Compound; Case; Functional; Remark; Electron-impact ionization rate coefficient (Maxwellian electrons, kT = 2 eV) [m³/s]; Electron-impact ionization rate coefficient (Maxwellian electrons, kT = 3 eV) [m³/s]; Electron-impact ionization rate coefficient (Maxwellian electrons, kT = 5 eV) [m³/s]; Electron-impact ionization rate coefficient (Maxwellian electrons, kT = 10 eV) [m³/s]
gaseous AlH2(NH3); name: amminedihydridoaluminium; binary-encounter-Bethe (BEB) theory on G0W0 levels//ωB97X-D3(BJ); not checked against measurements; 1.3e-15; 5.8e-15; 2.3e-14; 8.2e-14
gaseous WCp(CO); name: carbonyl(cyclopentadienyl)tungsten; binary-encounter-Bethe (BEB) theory on G0W0 levels//ωB97X-D3(BJ); "not checked against measurements; a ground state's spin is unsure"; 1.6e-15; 8.5e-15; 4e-14; 1.7e-13
gaseous SiHBr2; name: dibromosilyl radical; binary-encounter-Bethe (BEB) theory on G0W0 levels//ωB97X-D3(BJ); not checked against measurements; 4.4e-16; 3.5e-15; 2.1e-14; 1e-13
gaseous Pd(OAc)2; name: bis(acetato)palladium; binary-encounter-Bethe (BEB) theory on G0W0 levels//ωB97X-D3(BJ); not checked against measurements; 3.8e-16; 3.4e-15; 2.4e-14; 1.3e-13
gaseous SnCl3(NCO); name: trichloro(isocyanato)tin; binary-encounter-Bethe (BEB) theory on G0W0 levels//ωB97X-D3(BJ); not checked against measurements; 2.1e-16; 2.3e-15; 1.9e-14; 1.1e-13
gaseous SnH2(NCMe); name: (acetonitrile)dihydridotin; binary-encounter-Bethe (BEB) theory on G0W0 levels//ωB97X-D3(BJ); not checked against measurements; 1.3e-15; 6.7e-15; 3e-14; 1.1e-13
gaseous NH2I; name: iodoamine; binary-encounter-Bethe (BEB) theory on G0W0 levels//ωB97X-D3(BJ); not checked against measurements; 4e-16; 2.8e-15; 1.5e-14; 6.9e-14
gaseous AlMe(NHtBu); name: (tert-butylamido)(methyl)aluminium; binary-encounter-Bethe (BEB) theory on G0W0 levels//ωB97X-D3(BJ); not checked against measurements; 9.6e-16; 6e-15; 3.3e-14; 1.6e-13